{"formula": "reaction SiCl3F* → SiCl2F* + Cl* on Si-terminated ZrSi2(021) (axes c < a < b)", "xc": "harmonic transition-state theory on RPBE//rev-vdW-DF2", "remark": "DFT didn't follow the whole path; the reactant is unbound in this method, so this means little", "base-10 logarithm of the forward reaction rate constant in s⁻¹ at 200 °C": 5.5, "base-10 logarithm of the forward reaction rate constant in s⁻¹ at 300 °C": 6.7, "base-10 logarithm of the forward reaction rate constant in s⁻¹ at 400 °C": 7.5}
{"formula": "Si3H8* → SiH3SiHSiH3* + H* step on Si-terminated CoSi2(111) at an N,N'-diisopropylacetamidinate (iPr-amd) precoverage of 1.3 nm⁻²", "case": "1.49 nm² cell, iPr-amd: N,N'-diisopropylacetamidinate", "xc": "harmonic transition-state theory on RPBE//rev-vdW-DF2", "remark": "the reactant is unbound in this method, so this means little", "base-10 logarithm of the forward reaction rate constant in s⁻¹ at 200 °C": -9.3, "base-10 logarithm of the forward reaction rate constant in s⁻¹ at 300 °C": -5.7, "base-10 logarithm of the forward reaction rate constant in s⁻¹ at 400 °C": -3.1}
{"formula": "Nb(CH3)3Cl2* + H* → Nb(CH3)2Cl2* + CH4* on Si-terminated NbSi2(10-12) with a H precoverage of 9.8 per nm²", "case": "1.53 nm² cell", "xc": "harmonic transition-state theory on r²SCAN+rVV10//rev-vdW-DF2", "remark": "the same calculation in rev-vdW-DF2 missed its lab check on clean surfaces' barriers; the layer rearranges into a higher form than its reference, and a lower one may exist; may be too fast, as any rise to the separated fragments isn't counted", "log10 of the forward rate coefficient in s⁻¹ per surface site at 200 °C, for unit coverages of the reactants": 8.5, "log10 of the forward rate coefficient in s⁻¹ per surface site at 300 °C, for unit coverages of the reactants": 9.4, "log10 of the forward rate coefficient in s⁻¹ per surface site at 400 °C, for unit coverages of the reactants": 10.0}
{"formula": "dissociation of adsorbed HCHO into adsorbed HCO and H on Cl-precovered Ir(111) (7.8 Cl atoms per nm²)", "case": "1.03 nm² cell", "xc": "harmonic transition-state theory on rev-vdW-DF2", "remark": "this method missed its lab check on clean surfaces' barriers; the layer rearranges into a higher form than its reference, and a lower one may exist; an adsorbed state may be short-lived; the search may have missed a lower arrangement of the layer", "base-10 logarithm of the forward reaction rate constant in s⁻¹ at 200 °C": 10.2, "base-10 logarithm of the forward reaction rate constant in s⁻¹ at 300 °C": 10.6, "base-10 logarithm of the forward reaction rate constant in s⁻¹ at 400 °C": 10.9}
{"formula": "the reaction CH3CH2I* → C2H5* + I* on Mo(110) precovered with 2.3 (EtCp) per nm²", "case": "1.75 nm² cell", "xc": "harmonic transition-state theory on RPBE//rev-vdW-DF2", "remark": "the barrier may be too high, as the path starts above the reactants' lowest state; the barrier may be too low, as DFT didn't follow the whole path; the reactant is unbound in this method, so this means little", "base-10 logarithm of the forward reaction rate constant in s⁻¹ at 200 °C": 7.6, "base-10 logarithm of the forward reaction rate constant in s⁻¹ at 300 °C": 8.6, "base-10 logarithm of the forward reaction rate constant in s⁻¹ at 400 °C": 9.3}
{"formula": "reaction Rh(cod)(Cp)* → Rh(Cp)* + cod* on Rh(111) precovered with 7.6 CO per nm²", "case": "1.57 nm² cell, cod: 1,5-cyclooctadiene", "xc": "harmonic transition-state theory on optB88-vdW//rev-vdW-DF2", "remark": "the same calculation in rev-vdW-DF2 missed its lab check on clean surfaces' barriers; the barrier may be too high, as the path starts above the reactants' lowest state; DFT didn't follow the whole path; may be too fast, as any rise to the separated fragments isn't counted", "base-10 logarithm of the forward reaction rate constant in s⁻¹ at 200 °C": -8.6, "base-10 logarithm of the forward reaction rate constant in s⁻¹ at 300 °C": -4.8, "base-10 logarithm of the forward reaction rate constant in s⁻¹ at 400 °C": -2.2}
{"formula": "reaction Ni(Me-amd)* + H* → Ni* + HMe-amd* on Ni/Si-terminated NiSi(010) (axes b < a < c)", "case": "HMe-amd: N,N'-dimethylacetamidine, Me-amd: N,N'-dimethylacetamidinate", "xc": "harmonic transition-state theory on r²SCAN+rVV10//rev-vdW-DF2", "remark": "the same calculation in rev-vdW-DF2 missed its lab check on barriers; the saddle is only one stage's, and another may be higher; DFT didn't follow the whole path", "log10 of the forward rate coefficient in s⁻¹ per surface site at 200 °C, for unit coverages of the reactants": -1.2, "log10 of the forward rate coefficient in s⁻¹ per surface site at 300 °C, for unit coverages of the reactants": 1.4, "log10 of the forward rate coefficient in s⁻¹ per surface site at 400 °C, for unit coverages of the reactants": 3.2, "log10 k_b (s⁻¹ per site, unit coverages) at 300 °C": 5.7}
{"formula": "elementary step Ta(CH3O)2(NH2)* → Ta(CH3OH)(CH3O)(NH)* on the N termination of ε-TaN(10-11)", "xc": "harmonic transition-state theory on rev-vdW-DF2", "remark": "this method missed its lab check on barriers", "base-10 logarithm of the forward reaction rate constant in s⁻¹ at 200 °C": -0.3, "base-10 logarithm of the forward reaction rate constant in s⁻¹ at 300 °C": 2.0, "base-10 logarithm of the forward reaction rate constant in s⁻¹ at 400 °C": 3.6, "log10 k_r (s⁻¹) for the reverse reaction at 300 °C": 8.7}
{"formula": "bond scission SiCl4* → SiCl3* + Cl* on Ru/Si-terminated CsCl-structure RuSi(110) bearing 6.2 coadsorbed CO per nm²", "case": "0.97 nm² cell", "xc": "harmonic transition-state theory on optB88-vdW//rev-vdW-DF2", "remark": "the same calculation in rev-vdW-DF2 missed its lab check on clean surfaces' barriers; may be too fast, as any rise to the separated fragments isn't counted; DFT didn't follow the whole path", "base-10 logarithm of the forward reaction rate constant in s⁻¹ at 200 °C": -0.9, "base-10 logarithm of the forward reaction rate constant in s⁻¹ at 300 °C": 1.3, "base-10 logarithm of the forward reaction rate constant in s⁻¹ at 400 °C": 2.9, "log10 of the reactive sticking probability at 300 °C, assuming no blocking by the layer": -9.4}
{"formula": "the reaction Co(tmeda)Cl2* → Co(tmeda)Cl* + Cl* on Co/Si-terminated CoSi(100) precovered with 10.2 H per nm²", "case": "1.56 nm² cell, tmeda: tetramethylethylenediamine", "xc": "harmonic transition-state theory on RPBE//rev-vdW-DF2", "remark": "may be too fast, as any rise to the separated fragments isn't counted; the reactant is unbound in this method, so this means little", "base-10 logarithm of the forward reaction rate constant in s⁻¹ at 200 °C": 13.0, "base-10 logarithm of the forward reaction rate constant in s⁻¹ at 300 °C": 13.1, "base-10 logarithm of the forward reaction rate constant in s⁻¹ at 400 °C": 13.1}
{"formula": "elementary step CCHCHCHCC(ad) → CHCHCHC(ad) + C2(ad) on TiSi(210) terminated by Si atoms (axis order b < c < a)", "xc": "harmonic transition-state theory on r²SCAN+rVV10//rev-vdW-DF2", "remark": "the same calculation in rev-vdW-DF2 missed its lab check on barriers; a much lower path may exist", "base-10 logarithm of the forward reaction rate constant in s⁻¹ at 200 °C": -3.7, "base-10 logarithm of the forward reaction rate constant in s⁻¹ at 300 °C": -0.8, "base-10 logarithm of the forward reaction rate constant in s⁻¹ at 400 °C": 1.2, "log10 k_b (s⁻¹ per site, unit coverages) at 300 °C": -1.2}
{"formula": "the reaction IrF6* → IrF5* + F* on Al/Ir-terminated IrAl(110) precovered with 6.8 CH3 per nm²", "case": "1.02 nm² cell", "xc": "harmonic transition-state theory on r²SCAN+rVV10//rev-vdW-DF2", "remark": "the same calculation in rev-vdW-DF2 missed its lab check on clean surfaces' barriers; an adsorbed state may be short-lived; the saddle has no imaginary mode on a rigid slab; may be too fast, as any rise to the separated fragments isn't counted", "base-10 logarithm of the forward reaction rate constant in s⁻¹ at 200 °C": 12.4, "base-10 logarithm of the forward reaction rate constant in s⁻¹ at 300 °C": 12.6, "base-10 logarithm of the forward reaction rate constant in s⁻¹ at 400 °C": 12.6}
{"formula": "reaction AlH2(N(CH3)2)* → AlH(N(CH3)2)* + H* on Al/Cu-terminated θ-CuAl2(101)", "xc": "harmonic transition-state theory on r²SCAN+rVV10//rev-vdW-DF2", "remark": "the same calculation in rev-vdW-DF2 missed its lab check on barriers", "base-10 logarithm of the forward reaction rate constant in s⁻¹ at 200 °C": 10.7, "base-10 logarithm of the forward reaction rate constant in s⁻¹ at 300 °C": 11.2, "base-10 logarithm of the forward reaction rate constant in s⁻¹ at 400 °C": 11.5, "log10 k_b (s⁻¹ per site, unit coverages) at 300 °C": 10.4, "log10 γ at 300 °C, γ = reaction probability per gas-surface collision": 0.0}
{"formula": "MoBr4* + Si* → MoBr3* + SiBr* step on the Si-terminated hexagonal MoSi2 (10-11) surface", "xc": "harmonic transition-state theory on RPBE//rev-vdW-DF2", "remark": "the surface itself rearranges; a much lower path may exist; further bonds break past the saddle", "log10 of the forward rate coefficient in s⁻¹ per surface site at 200 °C, for unit coverages of the reactants": -0.8, "log10 of the forward rate coefficient in s⁻¹ per surface site at 300 °C, for unit coverages of the reactants": 1.6, "log10 of the forward rate coefficient in s⁻¹ per surface site at 400 °C, for unit coverages of the reactants": 3.3, "log10 k_b (s⁻¹ per site, unit coverages) at 300 °C": -3.2}
{"formula": "SiH3N(CH3)2* → SiH2N(CH3)2* + H* step on Si-terminated NiSi2(111) at a CH2CHCH2 precoverage of 5.2 nm⁻²", "case": "1.15 nm² cell", "xc": "harmonic transition-state theory on rev-vdW-DF2", "remark": "this method missed its lab check on clean surfaces' barriers; the surface itself rearranges; the layer has a lower arrangement that the search missed; the search may have missed a lower arrangement of the layer; the barrier may be too low, as DFT didn't follow the whole path; may be too fast, as any rise to the separated fragments isn't counted", "base-10 logarithm of the forward reaction rate constant in s⁻¹ at 200 °C": -8.6, "base-10 logarithm of the forward reaction rate constant in s⁻¹ at 300 °C": -5.0, "base-10 logarithm of the forward reaction rate constant in s⁻¹ at 400 °C": -2.5}
{"formula": "the reaction Hf(CH2)(CH3)* → Hf(CH3)* + CH2* on Si-terminated HfSi(210) (axes b < c < a)", "xc": "harmonic transition-state theory on rev-vdW-DF2", "remark": "this method missed its lab check on barriers", "base-10 logarithm of the forward reaction rate constant in s⁻¹ at 200 °C": -0.4, "base-10 logarithm of the forward reaction rate constant in s⁻¹ at 300 °C": 1.9, "base-10 logarithm of the forward reaction rate constant in s⁻¹ at 400 °C": 3.5, "log10 k_b (s⁻¹ per site, unit coverages) at 300 °C": 6.0}
{"formula": "reaction Ti(N(CH3)2)2(NH)Cl2* + H* → Ti(N(CH3)2)2(NH)Cl* + HCl* on N/Ti-terminated TiN(100)", "xc": "harmonic transition-state theory on RPBE//rev-vdW-DF2", "remark": "the path's real top is probably higher; only an estimate, as no saddle converged; a reactant or product has no intact minimum", "log10 of the forward rate coefficient in s⁻¹ per surface site at 200 °C, for unit coverages of the reactants": -8.3, "log10 of the forward rate coefficient in s⁻¹ per surface site at 300 °C, for unit coverages of the reactants": -4.4, "log10 of the forward rate coefficient in s⁻¹ per surface site at 400 °C, for unit coverages of the reactants": -1.7}
{"formula": "CCHCHCHC(a) → CCHCHCC(a) + H(a) on RuAl(110)-Al/Ru", "xc": "harmonic transition-state theory on r²SCAN+rVV10//rev-vdW-DF2", "remark": "the same calculation in rev-vdW-DF2 missed its lab check on barriers; the slab's lower magnetic state isn't used", "base-10 logarithm of the forward reaction rate constant in s⁻¹ at 200 °C": 2.3, "base-10 logarithm of the forward reaction rate constant in s⁻¹ at 300 °C": 4.2, "base-10 logarithm of the forward reaction rate constant in s⁻¹ at 400 °C": 5.6, "log10 k_b (s⁻¹ per site, unit coverages) at 300 °C": 4.7}
{"formula": "CH3CH2I* → CH3CHI* + H* on Pt(111)", "xc": "harmonic transition-state theory on r²SCAN+rVV10//rev-vdW-DF2", "remark": "the same calculation in rev-vdW-DF2 missed its lab check on barriers", "base-10 logarithm of the forward reaction rate constant in s⁻¹ at 200 °C": 3.3, "base-10 logarithm of the forward reaction rate constant in s⁻¹ at 300 °C": 5.0, "base-10 logarithm of the forward reaction rate constant in s⁻¹ at 400 °C": 6.1, "log10 k_b (s⁻¹ per site, unit coverages) at 300 °C": 0.6, "log10 γ at 300 °C, γ = reaction probability per gas-surface collision": 0.0}
{"formula": "reaction W(cyclo[CCHCHCHCH])(Cp)* → W(Cp)* + cyclo[CCHCHCHCH]* on W(110)", "xc": "harmonic transition-state theory on optB88-vdW//rev-vdW-DF2", "remark": "the same calculation in rev-vdW-DF2 missed its lab check on barriers; an adsorbate's ring lies on the surface, and has nearly left its metal", "base-10 logarithm of the forward reaction rate constant in s⁻¹ at 200 °C": 3.2, "base-10 logarithm of the forward reaction rate constant in s⁻¹ at 300 °C": 4.9, "base-10 logarithm of the forward reaction rate constant in s⁻¹ at 400 °C": 6.1}
{"formula": "reaction Ru(cyclo[CCHCHCHCHCH])(chd)* → Ru(chd)* + cyclo[CCHCHCHCHCH]* on Ru(0001) precovered with 7.5 CO per nm²", "case": "1.59 nm² cell, chd: 1,3-cyclohexadiene", "xc": "harmonic transition-state theory on r²SCAN+rVV10//rev-vdW-DF2", "remark": "the same calculation in rev-vdW-DF2 missed its lab check on clean surfaces' barriers; an adsorbate's ring lies on the surface, and has nearly left its metal", "base-10 logarithm of the forward reaction rate constant in s⁻¹ at 200 °C": 6.9, "base-10 logarithm of the forward reaction rate constant in s⁻¹ at 300 °C": 7.9, "base-10 logarithm of the forward reaction rate constant in s⁻¹ at 400 °C": 8.6}
{"formula": "COH* → CO* + H* step on Al-terminated D0₂₃-ZrAl3(110)", "xc": "harmonic transition-state theory on r²SCAN+rVV10//rev-vdW-DF2", "remark": "the same calculation in rev-vdW-DF2 missed its lab check on barriers", "base-10 logarithm of the forward reaction rate constant in s⁻¹ at 200 °C": 8.1, "base-10 logarithm of the forward reaction rate constant in s⁻¹ at 300 °C": 9.0, "base-10 logarithm of the forward reaction rate constant in s⁻¹ at 400 °C": 9.6, "log10 k_b (s⁻¹ per site, unit coverages) at 300 °C": -1.0}
{"formula": "SiHCl3* → SiCl3* + H* step on Si-terminated TaSi2(10-12) at a CH3 precoverage of 7.9 nm⁻²", "case": "1.53 nm² cell", "xc": "harmonic transition-state theory on r²SCAN+rVV10//rev-vdW-DF2", "remark": "the same calculation in rev-vdW-DF2 missed its lab check on clean surfaces' barriers; the surface itself rearranges; the layer has a lower arrangement that the search missed; the barrier may be too low, as DFT didn't follow the whole path; may be too fast, as any rise to the separated fragments isn't counted", "base-10 logarithm of the forward reaction rate constant in s⁻¹ at 200 °C": 1.2, "base-10 logarithm of the forward reaction rate constant in s⁻¹ at 300 °C": 3.3, "base-10 logarithm of the forward reaction rate constant in s⁻¹ at 400 °C": 4.7}
{"formula": "dissociation of adsorbed AlH2(CH3) into adsorbed AlH2 and CH3 on the Al-terminated Ni2Al3(10-11) surface", "xc": "harmonic transition-state theory on rev-vdW-DF2", "remark": "this method missed its lab check on barriers", "base-10 logarithm of the forward reaction rate constant in s⁻¹ at 200 °C": 5.0, "base-10 logarithm of the forward reaction rate constant in s⁻¹ at 300 °C": 6.2, "base-10 logarithm of the forward reaction rate constant in s⁻¹ at 400 °C": 7.1, "log10 k_b (s⁻¹ per site, unit coverages) at 300 °C": 6.4, "log10 γ at 300 °C, γ = reaction probability per gas-surface collision": 0.0}